Computed values

optB88-vdW on rev-vdW-DF2 geometries run on bare Pd(111) substrate, ordered monolayer of the amine C18H39N (R-NH2 → RNH2*, R = octadecyl) (remark: this kind of calculation missed its lab check; r2SCAN+rVV10's magnetism here may be an artefact) finished: most stable coverage by energy per molecule (among 3.81, 4.36 and 5.09) = 3.81 molecules/nm²
r2SCAN-D4/SMD//B3LYP-D4 with no outer waters run on aqueous conversion of [CuBr2(H2O)3] (square pyramidal, doublet) to [CuBr2(H2O)4] (octahedral, doublet), water gained or lost referenced to the liquid (remark: not checked against measurements) finished: standard-state Gibbs free energy change (25 °C) = 10.8 kJ/mol
DD-PBE0 on HSE06 geometries run on zinc-blende GaP (space group F-43m), Cr on Ga's site, charge -2, spin 5/2, about Td symmetry, nucleus: P with 3 Ga at 2.31 Å and 1 Cr at 2.40 Å, 2.4 Å from the atom with the most spin, mean of 4 alike finished: Voronoi spin population of the atom = 0.049 electrons
HSE06 run on hexagonal lanthana (space group P-3m1), migration of the cobalt interstitial, path: the lowest for long-range travel within one plane, charge +1 (remark: not checked against measurements) finished: diffusion energy barrier = 1.02 eV, volume of migration, defined as +∂E_m/∂p = 14.4 Å³
r²SCAN run on amorphous indium gallium oxide with an atomic In:Ga ratio of 1:5, Ga atom (bonded to 5 O; 2.39 Å from the defect) at interstitial H (charge +1; as a hydroxyl; nearest metals Ga at 2.4 Å, Ga at 2.5 Å, Ga at 2.9 Å, In at 3.0 Å and Ga at 3.1 Å) (remark: not checked against measurements; a learned potential made the glass; includes a lasting rearrangement of the glass; without the cell's charged background, about 0.2 eV higher per unit of positive charge; with the core hole its sign may differ) finished: Ga 1s binding energy shift in the initial-state approximation, relative to the Ga mean in the pristine film = 0.00 eV, Ga 1s BE shift (initial state only, same atom, defective minus pristine) = 0.06 eV
ωB97M-V without VV10//ωB97X-D3(BJ) run on gaseous Zr(OMe)4(SMe2), name: (dimethyl sulfide)tetramethoxozirconium (remark: not checked against measurements) finished: mean electronic polarisability at zero frequency = 23.8 Å³
HSE06 run on O interstitial near the amorphous Al2O3/amorphous SiO2 interface, 0.5 Å deep in a-Al2O3 from interface 2, 1 O + 1 Si bonded in charge state +1, 1 Al + 1 Si bonded in charge state -2 (remark: one site in one model; this method missed its lab check) finished: isotropic hyperfine coupling constant A_iso of the 17O nucleus with the most spin density, charge state +1 = -55.4 MHz
r²SCAN run on monoclinic HfO2 (space group P21/c), Si on Hf's site next to Ta on Hf's site, in its lowest form at each charge (remark: not checked against measurements) finished: relaxation volume in charge state 0 = 0.0 Å³
PBEsol with a finer k-mesh on r2SCAN+rVV10 geometries run on short-circuited TiN(111)/Hf0.5Zr0.5O2(001)/TiN(111) capacitor with a polar Pca2_1 film and N-terminated electrodes, 8 cation planes thick, ordered alloy, rock-salt TiN strained to fit the film, abrupt single-domain model, polarization counted from cubic fluorite, with 1 O removed for each outermost cation at its top interface (remark: not checked against measurements; an electrode reconstructed) finished: energy difference between the two polarisation directions (upward minus downward) = 1.58 J m⁻²
r2SCAN+rVV10 run on hydroxylated α-cristobalite SiO2(101) (single silanols, 4.9 OH/nm²), reaction O-SiH2(NEt2)* + H2O2 → O-SiH2(OOH)* + HNEt2 (co-reactant's ligand exchange; following O-H* + SiH2(NEt2)2 → O-SiH2(NEt2)* + HNEt2; the grafted Si is bonded to one O of the surface), computational cell spanning 1.63 nm^2 (remark: other bonds change too) finished: vacuum-referenced highest occupied level of the reacted slab once any volatile product has desorbed = -7.50 eV, energy of the slab's lowest unoccupied state relative to the vacuum level after reaction and removal of any gas-phase product = -1.83 eV, reaction-induced change in the cell's outward surface dipole, with any gaseous byproduct removed, relative to the surface before the step = -0.51 e Å
PBE0-D3(BJ) on r2SCAN+rVV10 geometries run on amorphous TiSi2O6, one CH4 molecule (remark: not checked against measurements; a learned potential made the glass; in some cells a lower path may be missing) finished: median E_a for permeation (highest transition state on the easiest route through the glass vs. the free gas, n = 5 cells) = 1.79 eV
RPBE on r2SCAN geometries run on ScAl (space group Pm-3m), beryllium-for-aluminum substitution (Be(Al)) (remark: not checked against measurements) finished: solution energy of Be relative to bulk Be and bulk Al = 0.73 eV
r²SCAN run on rutile GeO2 (P42/mnm) with Nb on 6.25% of the Ge sites (2.2×10²¹ cm⁻³), periodic array of neutral dopants, at the undoped r2SCAN lattice, no spin-orbit coupling (remark: not checked against measurements; other states lie between the host-like edges) finished: calculated shift in bandgap energy from the undoped to the doped crystal (host-like band edges) = 0.333 eV
G0W0@ωB97X-D3(BJ)//ωB97X-D3(BJ) run on gaseous Rh(SiH3), name: (silyl)rhodium (remark: not checked against measurements) finished: binding energy of occupied level 7 counted down from the HOMO, degenerate levels counted once = 10.8 eV, binding energy of occupied level 8 counted down from the HOMO, degenerate levels counted once = 11.8 eV, binding energy of occupied level 9 counted down from the HOMO, degenerate levels counted once = 11.9 eV, binding energy of occupied level 10 counted down from the HOMO, degenerate levels counted once = 16.9 eV
HSE06 ΔSCF on r2SCAN+rVV10 geometries run on GaN(10-10) with one NH2 adsorbed at each top-layer Ga site and one H at each top-layer N site, C atom (in C6H18HfN3; bonded to 3 H and N; one of 6 alike) of the adsorbed product of the step N-H* + Hf(NMe2)4 → N-Hf(NMe2)3* + HNMe2, θ = 1.01 nm⁻² (remark: its lab check passed, but had no case like this; the product may have lower forms) finished: binding energy E_b of the carbon 1s level with respect to the vacuum level of the surface without adsorbates (calibrated to one measured line) = 289.43 eV
PBEsol run on isolated Cu adatom at the A-type step (square microfacet) of Hf(0001) (remark: the same calculation in r2SCAN+rVV10 missed its lab check on barriers) finished: upper-terrace diffusion barrier (hopping) = 0.154 eV, hopping activation energy along the base of the step = 0.440 eV, energy barrier for an adatom at the upper step edge to hop down to the lower terrace = 0.717 eV, saddle-point energy for hopping down the step relative to the terrace-diffusion saddle point = 0.675 eV, step-descent barrier by exchange, from the upper step edge = 0.778 eV, saddle-point energy for step descent by exchange relative to the terrace-diffusion saddle point = 0.736 eV
r2SCAN+rVV10 + SOC run on C substituting for an outer N atom in free-standing monolayer MoSi2N4 (remark: a shallow level, mostly set by the cell's size; depends on the cell's size; such values missed their lab check) finished: acceptor level (0/1-) above E_v = 0.39 eV, acceptor level (0/1-) below E_c = 1.51 eV, charge-state transition energy E(0/-1) on the absolute vacuum scale = -5.08 eV
r²SCAN run on amorphous In-Ga-Zn oxide (In:Ga:Zn = 1:4:1), O atom (bonded to 2 In and 1 Ga; 2.97 Å from the defect) at interstitial H (charge -1; as H on metal; nearest metals Zn at 1.7 Å, Zn at 1.7 Å, Ga at 2.6 Å, Ga at 3.1 Å and In at 3.3 Å) (remark: such values missed their lab check; a learned potential made the glass; usually not the lowest form at this charge; the sign means little, as η is near 1) finished: electric quadrupole coupling constant C_Q of the O-17 nucleus = -5.53 MHz, quadrupolar asymmetry parameter η_Q = 0.93
RPBE//rev-vdW-DF2 run on Ru(acac)2(CO)2 adsorbed on Al-terminated RuAl(100), acac: acetylacetonate (remark: the same calculation in rev-vdW-DF2 missed its lab check on binding energies) finished: adsorption Gibbs free energy ΔG_ads(T, p) at T = 200 °C and p = 10 Pa, harmonic approximation = -0.62 eV, adsorption Gibbs free energy ΔG_ads(T, p) at T = 300 °C and p = 10 Pa, harmonic approximation = -0.28 eV, adsorption Gibbs free energy ΔG_ads(T, p) at T = 400 °C and p = 10 Pa, harmonic approximation = 0.06 eV
optB86b-vdW on r2SCAN geometries run on VN (space group P-6m2), dissolved Rh, rich limits set by the pure elements or spontaneous vacancies, ignoring other compounds (remark: the same calculation in r2SCAN missed its lab check; may not be converged with the cell's size; this route is in doubt) finished: equilibrium E_a for N-vacancy-assisted diffusion from the ground-state site, V-rich = 5.56 eV, equilibrium E_a for N-vacancy-assisted diffusion from the ground-state site, N-rich = 13.76 eV
PBEsol on HSE06 geometries run on β-silicon nitride, niobium-for-silicon substitution (Nb(Si)), charge -1, spin 1, about Cs symmetry, nucleus: Si with 4 N at 1.67 to 1.78 Å, 2.84 Å from the atom with the most spin (remark: the isotropic part lacks core polarization) finished: isotropic part of the ²⁹Si hyperfine tensor = -19.6 MHz, axial component b of the ²⁹Si hyperfine tensor (A∥ = a + 2b) = -0.41 MHz
r²SCAN run on amorphous multicomponent oxide with In, Ga and Zn cations in a mole ratio of 2:3:1, O atom (bonded to 1 In and 2 Ga at 1.83 to 2.11 Å), pristine, quenched model 4 (remark: such values missed their lab check; a learned potential made the glass) finished: electric quadrupole coupling constant C_Q of the O-17 nucleus = 6.57 MHz, quadrupolar asymmetry parameter η_Q = 0.23
HSE06 on r2SCAN geometries run on amorphous multicomponent oxide with In, Ga and Zn cations in a mole ratio of 3:2:1, Ga atom (bonded to 5 O at 1.82 to 2.18 Å), pristine, quenched model 7 (remark: such values missed their lab check; a learned potential made the glass) finished: ⁷¹Ga quadrupolar coupling constant C_Q = -24.0 MHz
r2SCAN on r2SCAN+rVV10 geometries run on bare θ-TaN(0001), ending in Ta, Mo atom (in Cl2Mo; bonded to 2 Cl, and to 3 Ta of the surface) of reacted MoCl5 (split into Cl2Mo (on Ta) and 3 × Cl (on Ta)), θ = 1.12 nm⁻² (remark: the surface is metastable, as it has a lower form; other products may be lower) finished: ground-state QTAIM charge of Mo = 0.33 e, Bader charge on Mo in the core-hole state, including the charge of the hole = -0.01 e, ΔN_Bader of the adsorbate (core-hole state minus ground state, overestimates charge transfer) = 1.24
r²SCAN run on rhodium interstitial in amorphous Zn2SiO4, defect charge +3, energetically preferred site of each cell, arithmetic mean over cells (remark: this method missed its lab check; a learned potential made the glass) finished: shortest Rh–X distance (X = any atom) = 2.02 Å
r²SCAN run on V2AlC (space group P63/mmc), MAX-phase structure, in shear on (0001) along [2-1-10], other stresses relaxed finished: change in volume when sheared to 1.4% strain = 0.0 %, change in volume when sheared to 3.5% strain = 0.1 %, change in volume when sheared to 7% strain = 0.4 %, change in volume when sheared to 10.5% strain = 0.9 %, change in volume when sheared to 12.2% strain = 1.2 %, change in volume when sheared to 14% strain = 1.6 %
ωB97M-V/C-PCM//B3LYP-D4 run on H3PO4-assisted Ge-Si hydrolysis step in aqueous etching of SiGe (modeled by the Ge(SiH3)3-SiH3 cluster), explicit solvation by 3 extra waters, 1 molar etchant, direct channel, not via an adduct (remark: this method missed its lab check) finished: G(reactant complex) − G(separated reactants) at 25 °C = 44.2 kJ/mol, ΔG‡ relative to separated reactants (Ge-O forming, Ge-Si breaking, H transfer, 25 °C) = 205.1 kJ/mol, Gibbs free energy change from the separated reactants to the product complex at 25 °C = 59.8 kJ/mol
r²SCAN run on Be at the Σ5 (310)[001] symmetric tilt grain boundary in fcc Cu, substituting for Cu 1.1 Å from the boundary plane, one solute atom per 0.81 nm² (remark: this method missed its lab check) finished: segregation energy ΔE_seg from a bulk Cu substitutional site (negative if bound) = -0.18 eV
r2SCAN-D4/SMD//B3LYP-D4 run on the aqueous cleavage of the Ti-O bond of TiF3-OSi(OH)3 (a cluster model of a silicate of Ti) by HCl, 3 further explicit waters, etchant at 1 mol/L, its parts already together, a path on which the metal first binds the new group (remark: this method missed its lab check; no saddle was found, so a constrained structure stands in for it; includes the metal's uptake of water; the metal may hold too few waters; forms with a further bridge, which can be much lower, were left out) finished: free energy at 25 °C of the third activated complex (cleavage of the Ti-O bond) with the separated reactants taken as zero = 5.4 kJ/mol
ωB97M-V//r2SCAN+rVV10 run on β-ZrF4(100) surface, ligand transfer F* + TiCl4 → Cl* + TiFCl3, which hands Cl to a top Zr atom (originally bonded to 6 F; already with 2 Cl in place of as many F), in-plane supercell area: 1.54 nm2 (remark: r2SCAN+rVV10 missed its lab check on barriers; a higher saddle may lie on the way; other bonds change too; the barrier may be largely the molecule's release from another site; the saddle may be that of another motion) finished: intrinsic barrier from the adsorbed state = 0.30 eV, relative energy of the transition state, with the separated reactants as zero = -0.54 eV, activation energy of the reverse reaction, measured from an intermediate = 0.39 eV, overall barrier height with desorption, max(E_j − E_i) for state j after state i = 1.15 eV
HISS run on diamond cubic silicon, tin–tellurium complex (Sn(Si)–Te(Si)), M_tot = 0 μ_B at q = +2, M_tot = 1 μ_B at q = +1 (remark: such values missed their lab check) finished: vertical photoluminescence energy for electron capture at charge +2 = 0.35 eV, vertical excitation energy from the defect level to the CBM, initial charge state +1 = 0.41 eV, vertical optical emission energy, defect to valence band, charge +1 before capture = 1.01 eV, vertical photoionisation energy for hole release from charge state +2 = 1.07 eV
r²SCAN run on gallium antimonide (space group F-43m), compressed along the [110] axis, cell otherwise free to relax (remark: not checked against measurements) finished: ideal compressive strength (first maximum of the true stress) = 16.0 GPa, compressive strain (L_0 − L)/L_0 at the stress peak = 14.6 %, σ_ideal/E = 0.180